First-principles data

hexagonal tantalum nitride TaN in P-6m2, Ar trapped at a vacancy of N, Ar next to 6 Ta and 8 N by RPBE on rescaled r2SCAN geometries (remark: not checked against measurements; the small cell strains the interstitial, raising its energy; a lower, broken-up form of the interstitial isn't counted) => binding energy of interstitial argon to the vacancy excluding ZPE (positive for attraction) 7.02 eV, vacancy trap binding energy for the argon interstitial (attraction positive, r2SCAN ZPVE included) 7.02 eV
orthorhombic molybdenum nitride MoN in Pnma, Ar trapped at a vacancy of N, Ar next to 6 Mo and 8 N by r2SCAN+rVV10 on rescaled r2SCAN geometries (remark: not checked against measurements; the small cell strains the interstitial, raising its energy) => binding energy of interstitial argon to the vacancy excluding ZPE (positive for attraction) 4.22 eV, vacancy trap binding energy for the argon interstitial (attraction positive, r2SCAN ZPVE included) 4.21 eV
cubic intermetallic Mo3Al in Pm-3n, Ar trapped at a vacancy of Al, Ar next to 12 Mo by r2SCAN+rVV10 on rescaled r2SCAN geometries (remark: not checked against measurements) => binding energy of interstitial argon to the vacancy excluding ZPE (positive for attraction) 6.32 eV, vacancy trap binding energy for the argon interstitial (attraction positive, r2SCAN ZPVE included) 6.35 eV
hexagonal titanium silicide Ti5Si3 in P63/mcm, Ar trapped at a vacancy of Si, Ar next to 8 Ti by r2SCAN meta-GGA (remark: not checked against measurements) => binding energy of interstitial argon to the vacancy excluding ZPE (positive for attraction) 0.80 eV, ZPE-corrected binding energy of interstitial argon to the vacancy (positive for attraction) 0.81 eV
HfN in Fm-3m, Ar trapped at a vacancy of Hf, Ar next to 6 N and 12 Hf by PBEsol on rescaled r2SCAN geometries (remark: not checked against measurements; the small cell strains the interstitial, raising its energy) => binding energy of interstitial argon to the vacancy excluding ZPE (positive for attraction) 8.06 eV, vacancy trap binding energy for the argon interstitial (attraction positive, r2SCAN ZPVE included) 8.07 eV